Calculated properties

AM05 gives LuYAl2O6 (Imm2, #44) an orientationally averaged effective hole mass (harmonic average) of 1.032 mₑ.
PBE+D3(BJ) gives cubic LAO (Pm-3m, #221) (uniaxially strained by -1.5% along [110]) (remark: doubtful) an orientationally averaged effective hole mass (harmonic average) of 0.858 mₑ.
DFT-PBEsol predicts that alumotantite (aluminum tantalate) (under biaxial strain of +1% in the (001) plane, other dimensions fixed) has an orientationally averaged effective hole mass (harmonic average) of 1.469 mₑ, an energy relative to the unstrained structure of 3.224 meV atom⁻¹ and a mean in-plane normal stress in the tension-positive convention of 5.580 GPa.
DFT-PBEsol gives a nanosheet of diphosphorus triselenide (+1% in-plane uniaxial strain perpendicular to the shortest lattice vector) (remark: doubtful: the k-points may have missed a band edge, or a crossing of bands) an orientationally averaged effective hole mass (harmonic average) of 0.623 mₑ.
mBJ gives Sc3TaO7 (Cmmm, #65) an orientationally averaged effective hole mass (harmonic average) of 0.874 mₑ.
DFT (LDA) gives PbMgSe2 (R3m, #160) an orientationally averaged effective hole mass (harmonic average) of 0.774 mₑ.
DFT (LDA) predicts that Sn2HfGeSi2N8 (Pm, #6) ((001) in-plane biaxial strain of -1.6%) (remark: doubtful) has an orientationally averaged effective hole mass (harmonic average) of 1.262 mₑ.
GLLB-SC gives ordered Hf0.75Zr0.25O2 (P-4m2, #115) ((100) in-plane biaxial strain of +2%) an orientationally averaged effective hole mass (harmonic average) of 1.765 mₑ.
DFT-PBEsol predicts that Ga3PAs2 (Cmc21, #36) has an orientationally averaged effective hole mass (harmonic average) of 0.147 mₑ.
DFT-PBEsol gives ScAlO3 (R32) (at 8 GPa) (remark: doubtful) an orientationally averaged effective hole mass (harmonic average) of 1.691 mₑ.
GFN1-xTB (tight binding) predicts that beta-silicon nitride (P63/m, #176) has an orientationally averaged effective hole mass (harmonic average) of 1.693 mₑ.
PBE+D3 predicts that Janus SnSSe (P3m1, #156) (+3.6% strain along [11-20], no Poisson relaxation) has an orientationally averaged effective hole mass (harmonic average) of 0.842 mₑ, an energy relative to the unstrained structure of 9.672 meV atom⁻¹ and a σ (uniaxial, tension positive) of 3.345 GPa.
DFT-PBEsol predicts that SnSiO4 (Fmmm) (remark: doubtful) has an orientationally averaged effective hole mass (harmonic average) of 1.568 mₑ.
GFN1-xTB (tight binding) gives WSSe (Cm, #8) (uniaxially strained by +1.5% along [010]) an orientationally averaged effective hole mass (harmonic average) of 0.611 mₑ, an energy relative to the unstrained structure of 2.243 meV atom⁻¹ and a σ (uniaxial, tension positive) of 2.634 GPa.
RPBE gives orthorhombic bismuth(III) selenide (Pnma, #62) (remark: doubtful) an orientationally averaged effective hole mass (harmonic average) of 0.752 mₑ. Experimentally, Bi2Se3 (R-3m) has a hole mass of 0.125 m_e.
DFT-r2SCAN predicts that ordered Al0.75In0.25N (Cm, #8) (uniaxially strained by -1.5% along [010]) (remark: doubtful) has an orientationally averaged effective hole mass (harmonic average) of 0.821 mₑ.